Computed values

Within r2SCAN+rVV10, K₅Bi₄ in C2/m is found to have an average formation energy E_f for a vacancy set of 0.71 eV.
Within r²SCAN, SrCaCd₄ in Imm2 is found to have an average formation energy E_f for a vacancy set of 1.10 eV.
Within r²SCAN, ThCr2Si2-type LaCo₂Si₂ is found to have an average formation energy E_f for a vacancy set of 2.28 eV.
Within r²SCAN, HoNi₅Zn₇ in Imm2 is found to have an average formation energy E_f for a vacancy set of 1.07 eV.
Within r²SCAN, Sc₃Fe₃InGa₈ in Pm3̄m is found to have an average formation energy E_f for a vacancy set of 0.96 eV.
MnFe₈ in I4/mmm was studied in r²SCAN, where its average formation energy E_f for a vacancy set equals 1.74 eV.
Within r²SCAN, Y₃Co₂Al₉ in Immm is found to have an average formation energy E_f for a vacancy set of 1.62 eV.
Within r²SCAN, TaRhSi in Pnma is found to have an average formation energy E_f for a vacancy set of 2.65 eV.